Crystal & Space group & Case & Functional & Remark & Result & lab value \\
\hline
Zr$_2$Hf$_2$S$_3$Se$_5$ & P1 & Br$_{\mathrm{Se}}$ center (site 4 of 5), on 1 of 10 sublattice sites & mBEEF & doubtful: it includes the strain energy of another functional's geometry & substitution energy E$_{sub}$ -0.03 eV & - \\
Zr$_2$Zn$_2$Ag$_3$CuSe$_8$ & C2 & - & DFT-PBEsol & - & formation enthalpy -0.56 eV per atom & - \\
GaPdCoTi & I$\bar{4}$m2 & Ge$_{\mathrm{Ga}}$ center, on 1 of 8 sublattice sites & HISS & - & density of states within about 0.4 eV of the Fermi energy 0.306 states/eV per atom & - \\
CdRb$_4$P$_2$ & R$\bar{3}$m & S$_{\mathrm{P}}$ center, on 1 of 8 sublattice sites & DFT-HSE06 & - & calculated maximum bandgap in the neighbourhood of the Fermi energy 0.903 eV; calculated gap between the highest occupied and lowest unoccupied levels 0.000 eV & - \\
Sn$_3$TaS$_6$Se$_2$ & Pm & - & rVV10 & - & density of states within about 0.4 eV of the Fermi energy 0.213 states/eV per atom; Hill shear modulus 18.27 GPa; Hill-averaged Young's modulus 46.55 GPa; Poisson's ratio (Hill) 0.274 & - \\
Pt$_2$Zr$_2$SSe$_7$ & P3m1 & P$_{\mathrm{Se}}$ center (site 3 of 7), on 1 of 21 sublattice sites & rVV10 & - & density of states within about 0.4 eV of the Fermi energy 0.183 states/eV per atom & - \\
Cd2HgZn2Se5 & R3m & (11-20) surface, 6.3 Å film & HISS & doubtful: it includes the strain energy of another functional's geometry & surface energy γ 0.34 J m⁻² & - \\
Pt$_5$V$_4$Ti & P4/mmm & (110) surface plane, 3.8 Å thick film & DFT-PBEsol & - & density of states within about 0.2 eV of the Fermi energy 1.348 states/eV per atom & - \\
tetragonal rutile SnO$_2$ & - & Au$_{\mathrm{Sn}}$ center, on 1 of 8 sublattice sites & DFT-HSE06 & doubtful: the run may have ended in a false, metastable or unconverged electronic or spin state & calculated maximum bandgap in the neighbourhood of the Fermi energy 1.430 eV; calculated gap between the highest occupied and lowest unoccupied levels 0.000 eV; total spin magnetic moment of the cell 0.000 Bohr magnetons; maximum spin magnetic moment on a single atom 0.000 Bohr magnetons & undoped SnO2 (P42/mnm): band gap = 3.5 eV (approximate) \\
ordered BaS$_{0.25}$Se$_{0.75}$ & Pmmm & - & DFT-HSE06 & - & calculated maximum bandgap in the neighbourhood of the Fermi energy 2.875 eV; calculated gap between the highest occupied and lowest unoccupied levels 2.875 eV & - \\
CuPdHf & I4mm & (110) surface plane, 11.9 Å thick film & BEEF-vdW & doubtful: it includes the strain energy of another functional's geometry & surface energy γ 1.63 J m⁻² & - \\
Zn$_5$MgCd$_2$Te$_8$ & Cm & - & DFT-r2SCAN & - & conduction-band effective mass 0.12 mₑ & - \\
Ta5Nb2MoC8 & Pm & - & DFT-HSE06 & - & calculated energy band gap 0.00 eV & - \\
InAu2SnBi & C2/m & (001) surface, 8.1 Å film & LDA (VWN) & doubtful: it includes the strain energy of another functional's geometry & surface energy γ 0.50 J m⁻² & - \\
Sc$_2$Se$_3$ & R$\bar{3}$m & - & r2SCAN+rVV10 & doubtful: it includes the strain energy of another functional's geometry & formation enthalpy -1.91 eV per atom & - \\
WNbSe$_2$Te$_2$ & Cm & Bi$_{\mathrm{Se}}$ center (site 1 of 4), dopant: Bi, 25% & OFR2 & doubtful: the average over energy may be far from the value at the Fermi level itself, and can even change the other way & density of states within about 0.4 eV of the Fermi energy 0.627 states/eV per atom & - \\
γ-MoC & P-6m2 & Cr substituting for Mo, 1 in 18 & DFT-PBEsol & - & density of states within about 0.4 eV of the Fermi energy 0.240 states/eV per atom & - \\
Ru$_4$Mn$_2$Mo$_5$Ta & I4mm & - & DFT-HSE06 & doubtful: it includes the strain energy of another functional's geometry & formation enthalpy 0.38 eV per atom & - \\
SnCu$_2$Te$_3$ & Imm2 & Pb$_{\mathrm{Cu}}$ center, on 1 of 10 sublattice sites & vdW-DF2 & doubtful: it includes the strain energy of another functional's geometry & substitution energy E$_{sub}$ 0.46 eV & - \\
In$_7$AgBa$_2$ & P$\bar{4}$m2 & V$_{\mathrm{In}}^{0}$ center (site 3 of 5), 30-atom supercell, elemental reference states & rev-vdW-DF2 & doubtful: it includes the strain energy of another functional's geometry & defect formation energy 0.67 eV & - \\
Ga$_2$In$_2$PSb$_3$ & P3m1 & - & DFT (LDA) & - & calculated gap between the highest occupied and lowest unoccupied levels 0.000 eV & - \\
Pt$_2$Ca$_3$Ge$_3$ & P2$_1$/m & C$_{\mathrm{i}}^{0}$ center, periodic cell with 32 atoms & DFT-HSE06 & - & density of states within about 0.4 eV of the Fermi energy 0.366 states/eV per atom & - \\
SnGe4C & Cm & In substituting for Ge (next to 1 C), 12.5% In & DFT-HSE06 & - & density of states within about 0.4 eV of the Fermi energy 0.127 states/eV per atom & - \\
Bi$_2$PdRuHf$_2$ & I$\bar{4}$2d & - & DFT-r2SCAN & doubtful: it includes the strain energy of another functional's geometry & formation enthalpy -0.51 eV per atom & - \\